r2SCAN meta-GGA predicts that Nᵢ in wurtzite aluminium nitride (space group P6₃mc) (charge -3) (remark: such values missed their lab check, which had only other elements) has an initial-state Al 2p binding-energy shift from the perfect crystal (one atom 1.8 Å from the defect's centre) of -1.80 eV, an initial-state Al 2p binding-energy shift from the perfect crystal (mean over 2 atoms 2.0 Å from the defect's centre, the lower in value of 2 sorts there) of -1.81 eV, an initial-state Al 2p binding-energy shift from the perfect crystal (mean over 2 atoms 2.0 Å from the defect's centre, the higher in value of 2 sorts there) of -1.43 eV and an initial-state Al 2p binding-energy shift from the perfect crystal (one atom 2.7 Å from the defect's centre) of -1.41 eV.
r2SCAN meta-GGA predicts that the (V_Al–V_O) defect complex in alpha-aluminum(III) oxide (space group R3̄c) (charge -1) (remark: such values missed their lab check, which had only other elements) has an initial-state Al 2p binding-energy shift from the perfect crystal (one atom 2.3 Å from the defect's centre) of -0.23 eV, an initial-state Al 2p binding-energy shift from the perfect crystal (one atom 2.7 Å from the defect's centre) of 0.17 eV, an initial-state Al 2p binding-energy shift from the perfect crystal (one atom 2.8 Å from the defect's centre) of 0.14 eV, an initial-state Al 2p binding-energy shift from the perfect crystal (one atom 2.9 Å from the defect's centre) of -0.91 eV, an initial-state Al 2p binding-energy shift from the perfect crystal (one atom 3.0 Å from the defect's centre) of -1.18 eV and an initial-state Al 2p binding-energy shift from the perfect crystal (one atom 3.4 Å from the defect's centre) of -1.02 eV.